DFT results

| Compound | Space group | Method | Density of states within about 0.2 eV of the Fermi level [states/eV per atom] | Mean Fermi velocity [10⁵ m/s] |
|---|---|---|---|---|
| Ti | Im-3m | rSCAN | 2.204 | 3.048 |